Computed values

r²SCAN+rVV10 gives layer-doped Pca21 HfO2 (Y cation fraction 6.25%, adjacent cation planes parallel to the ab plane filled in succession, charge compensated by vacancies on 1.56% of the O sublattice) (Hf30Y2O63 simulation cell under stress-free conditions, homogeneous 180° switching through the Pbcm structure with oxygen crossing the metal-atom planes) a volume per cation site (at the transition state) of 32.69 Å³ and a theoretical band gap (at the transition state) of 3.60 eV.

LAK on r²SCAN geometries gives an O atom (bonded to 1 Ga and 2 Zn; 3.52 Å from the defect) at an O vacancy (charge 0; the missing O was bonded to 1 Ga and 3 Zn; nearest metals Zn at 1.6 Å, Ga at 1.6 Å, Zn at 1.8 Å, Ga at 3.0 Å and Zn at 3.0 Å) in amorphous ternary oxide containing gallium and zinc in a mole ratio of 1 to 1 (remark: such values missed their lab check; a learned potential made the glass) a quadrupole coupling C_Q of ¹⁷O of 4.41 MHz.

DFT-r2SCAN gives Mn-for-Al substitution at the coincidence-site-lattice interface of θ-CuAl2(001) (Al-terminated) and α-quartz SiO2(0001) (O-terminated) (one solute per 1.08 nm² of interface, lattice-matched at 3:5 surface cells with a 15° twist, mismatch strain of 3.5% and -0.4% taken up by SiO2) (remark: not checked against measurements; an idealized interface, with no sites tried inside the SiO2; the partner has distorted) a segregation energy from a substitutional site in bulk CuAl2 (negative if bound) (most stable site) of -0.11 eV.

rev-vdW-DF2//r²SCAN+rVV10 gives the reaction Zn(C2H5)2(g) + H* → ZnC2H5* + C2H6(g) (exchange with a surface group; the molecule's C atom bonds to the surface group's H atom, and the rest of the molecule stays on the surface) at a surface N atom on H-covered AlN(000-1) (H on three top atoms in four, 1.00 nm² cell) (remark: not checked against measurements) an adsorption energy before reaction (negative if bound) of -1.00 eV, a reaction energy (from the separated reactants to the separated products) of -0.86 eV, a reaction energy (from the separated reactants to the adsorbed products, before desorption) of -1.11 eV and a desorption energy of the gaseous product of 0.24 eV.

transition-state theory on HSE06-D3(BJ)//r²SCAN+rVV10 with a ωB97M-V cluster correction gives the etch step (*O)3Si(OCH3) + HF(g) + HF(g) → (*O)2SiF(OCH3) + *OH + HF(g) (HF breaking the Si-O back bond, with a second HF as the proton's relay) on α-SiO2 (cristobalite) (101) functionalized with 4.9 OCH3 groups per nm² (cell area 1.63 nm²) (remark: r2SCAN+rVV10 missed its lab check on barriers; the products lie above the transition state) a log10 of the rate constant of crossing the barrier in s⁻¹ (from the adsorbed state, 25 °C) of -9.5, a log10 of the rate constant of crossing the barrier in s⁻¹ (from the adsorbed state, 250 °C) of -0.8 and a log10 of the rate constant of crossing the barrier in s⁻¹ (from the adsorbed state, 600 °C) of 3.8.

RPBE//rev-vdW-DF2 gives Al(C2H5)2Cp adsorbed on Al-terminated D023-ZrAl3(110) (remark: the same calculation in rev-vdW-DF2 missed its lab check; some starts fell apart, so it may be short-lived) a formation energy (against Al(C2H5)2Cp(g)) of 0.16 eV and a formation energy (against Al(s), CH4(g) and H2(g)) of 9.91 eV.

HSE06//r²SCAN+rVV10 gives diamond(111), with one H on each top C atom, after adsorbing 18.3 O per nm² (0.88 nm² supercell) (remark: r2SCAN+rVV10 missed its lab check on level shifts) a highest occupied level of the slab's upper half (relative to vacuum) of -5.62 eV.

PW6B95-D3(BJ)//ωB97X-D3(BJ) predicts that the gas-phase protolysis Rh(EtCp)(CO)2 + CH3OH → Rh(CH3O)(CO)2 + EtCpH (EtCpH: 1-ethylcyclopentadiene) (remark: the same calculation in ωB97M-V missed its lab check on transition metals' reaction enthalpies) has a reaction enthalpy at 298 K of 179.7 kJ/mol.

r²SCAN on HSE06 geometries predicts that Mn on the Zr site (Mn_Zr) in monoclinic ZrO2 (charge 0, spin 3/2, about C1 symmetry, nucleus: O with 1 Mn at 1.85 Å and 2 Zr at 2.10 Å, 1.85 Å from the atom with the most spin) has a quadrupole coupling eQVzz/h of ¹⁷O of -4.84 MHz and a net spin on the atom (in its Voronoi cell) of -0.008 electrons.

r²SCAN with half a core hole predicts that an O atom (of a hydroxyl; neighbours Ga at 1.91 Å (which has 4 O), In at 2.08 Å (5 O); H at 0.989 Å; 0.99 Å from the defect) at interstitial H (charge +1; as a hydroxyl; nearest metals Ga at 2.4 Å, Ga at 2.5 Å, In at 2.7 Å, Ga at 2.8 Å and In at 3.5 Å) in low-density a-InGaZnO4 (ρ = 5.53 g/cm³) (spectrum broadened by 1 eV, photon energies calibrated using the experimental ZnO peak) (remark: not checked against measurements; a learned potential made the glass) has a peak cross-section of the O K-edge absorption (1st of 3 peaks) of 0.75 Mb, a peak cross-section of the O K-edge absorption (2nd of 3 peaks) of 1.52 Mb and a peak cross-section of the O K-edge absorption (3rd of 3 peaks) of 0.51 Mb.

r²SCAN+rVV10//rev-vdW-DF2 gives the conversion of 5 TiI4 and 32 SiHCl3 gas molecules into one formula unit of solid Ti5Si3 plus 9 SiCl4, 20 SiCl3I and 16 H2 in the gas phase (remark: this method missed its lab check, putting depositions too far uphill) an electronic reaction energy of 5.09 eV, a reaction free energy with each gas at 1 bar (200 °C) of 1.96 eV, a reaction free energy with each gas at 1 bar (300 °C) of 1.43 eV and a reaction free energy with each gas at 1 bar (400 °C) of 0.90 eV.

HSE06 on r²SCAN geometries gives an O atom (bonded to 2 In and 1 Ga; 3.00 Å from the defect) at an O vacancy (charge +2; the missing O was bonded to 1 In and 2 Ga; nearest metals Ga at 2.4 Å, In at 2.5 Å, Ga at 2.5 Å, Zn at 2.9 Å and Zn at 3.3 Å) in amorphous InGaZnO_x (In/Ga/Zn molar ratio 1/3/2) (remark: such values missed their lab check; a learned potential made the glass) a quadrupole coupling C_Q of ¹⁷O of 6.24 MHz.

RPBE//rev-vdW-DF2 predicts that the reaction Ru(cymene)(chd)* → Ru(cyclo[C(CH(CH3)2)CHCHC(CH2)CHCH])(chd)* + H* on Ru(0001) precovered with 5.7 CO per nm² (1.59 nm² cell, chd: 1,3-cyclohexadiene, cymene: p-cymene) has an energy of the transition state less that on the clean surface, both relative to the gas of 1.16 eV.

PBE0-D3(BJ)//ωB97X-D3(BJ) predicts that the protolytic ligand substitution of HfF4(g) with CH3CH(CH3)OH(g) that produces Hf(CH3CH(CH3)O)F3(g) and releases HF(g) (remark: the same calculation in ωB97M-V missed its lab check on activation energies; the saddle lies below the separated products) has an activation enthalpy at 298 K (from separated reactants, singlet path) of -14.2 kJ/mol.

HSE06 on r²SCAN geometries predicts that an O atom (bonded to 1 Ga and 2 Zn; 3.09 Å from the defect) at an O vacancy (charge +2; the missing O was bonded to 3 In and 1 Zn; nearest metals In at 2.3 Å, In at 2.3 Å, Zn at 2.5 Å, In at 2.5 Å and Ga at 3.4 Å) in amorphous In-Ga-Zn oxide (In:Ga:Zn = 3:2:1) (remark: such values missed their lab check; a learned potential made the glass; includes a lasting rearrangement of the glass) has a quadrupole coupling C_Q of ¹⁷O of 5.80 MHz.

r²SCAN with a full core hole predicts that an O atom (neighbours In at 2.09 Å (which has 6 O), In at 2.19 Å (6 O), In at 2.20 Å (6 O), In at 2.30 Å (5 O); 2.88 Å from the defect) at an O vacancy (charge +2; the missing O was bonded to 4 In; nearest metals In at 1.8 Å, In at 2.3 Å, In at 2.5 Å, In at 2.8 Å and Ga at 3.5 Å) in amorphous In-Ga oxide (In:Ga = 2:1) (remark: such values missed their lab check; a learned potential made the glass; includes a lasting rearrangement of the glass) has a shift of the onset of the O K-edge absorption (relative to the same atom without the defect) of 0.04 eV and a shift of the centroid of the O K-edge absorption (relative to the same atom without the defect) of -0.15 eV.

rev-vdW-DF2//r²SCAN+rVV10 predicts that the reaction AsH2C(CH3)3(g) → AsHC(CH3)3* + H* (dissociative adsorption; AsHC(CH3)3 goes to the Ge atom and H to the Sn atom) at the two atoms of one dimer (bare Ge and bare Sn) on otherwise H-covered Ge(001)-2×1 (2.56 nm² cell) (remark: r2SCAN+rVV10 missed its lab check on barriers) has an activation barrier (from the adsorbed state) of 0.82 eV, a transition-state energy (relative to the separated reactants) of -0.26 eV and a reverse barrier of 0.98 eV.

harmonic transition-state theory on optB88-vdW//rev-vdW-DF2 predicts that the formation of Ru(CH3CH(CH2)CH3)Cl3* and Al(CH3CH(CH2)CH3)2Cl* from RuCl3* and Al(CH3CH(CH2)CH3)3Cl* on the Al/Ru-terminated RuAl(110) slab (remark: the same calculation in rev-vdW-DF2 missed its lab check on barriers) has a log10 of the forward rate constant in s⁻¹ (200 °C, per site at unit coverages) of 6.0, a log10 of the forward rate constant in s⁻¹ (300 °C, per site at unit coverages) of 7.1, a log10 of the forward rate constant in s⁻¹ (400 °C, per site at unit coverages) of 7.9 and a log10 of the backward rate constant in s⁻¹ (300 °C, per site at unit coverages) of -6.1.

PBEsol ΔSCF on r²SCAN geometries predicts that a complex of a substitutional Pt atom and Na at an interstitial site (Pt_Si–Na_i) in Si (charge +1, atom: Na with 9 Si at 2.50 to 2.79 Å and 1 Pt at 2.68 Å, part of the defect) (remark: such values missed their lab check, which had only other elements; the ground state's spin is unsure; one k-point can split like atoms by about 0.3 eV) has a core-level Na 1s binding-energy shift (relative to interstitial Na at charge +1) of -0.37 eV.

ωB97M-V//ωB97X-D3(BJ) gives the reaction PCl2(NiPr2)(g) + e⁻ → PCl2⁻(g) + NiPr2(g) (remark: not checked against measurements) a thermochemical threshold energy at 0 K of 1.52 eV.

PBEsol on HSE06 geometries gives Y on Hf's site next to interstitial Li in monoclinic HfO2 [P21/c] (charge -1, spin 1/2, about C1 symmetry, nucleus: Hf with 7 O at 2.08 to 2.26 Å, 3.21 Å from the atom with the most spin) (remark: hardly checked against measurements for such a metal; this charge is never the stable one; the orbital term is left out, and may be large; the isotropic part lacks core polarization) an isotropic ¹⁷⁷Hf hyperfine coupling a of -8.85 MHz and an axial ¹⁷⁷Hf hyperfine coupling b (A∥ = a + 2b) of 5.39 MHz.

HISS predicts that a-In-Ga-Zn-O (In:Ga:Zn = 1:2:1) containing an O_i defect (site mean) (remark: a learned potential made the glass; not checked against measurements; it may sooner change its charge at some sites; a lower hop is often missed) has a lowest single-hop barrier (charge -2, the spare oxide ion moves on) of 1.01 eV.

TASK predicts that an O vacancy near the interface of monoclinic ZrO2(001) on amorphous SiO2 (3.5 Å into the amorphous SiO2 from interface 2, at a site bonded to 2 Si) (remark: one site in one model; shallow levels aren't counted; a nearby site is lower; a lower state of another sort isn't counted; includes a wider rearrangement of the stack) has a stable charge with the Fermi level at the VBM of monoclinic ZrO2 of 2 e and a stable charge with the Fermi level at the CBM of monoclinic ZrO2 of 0.00 e.

r²SCAN+rVV10 gives antipolar orthorhombic (Pbca) Hf0.5Zr0.5O2 doped with 6.25 cat.% Sn (epitaxially strained to the (111) plane of the polar phase at -2% biaxial strain, in its own lowest-energy orientation, single Hf15Zr15Sn2O64 SQS) (remark: not checked against measurements) an energy relative to the polar Pca21 film of -24.8 meV per formula unit.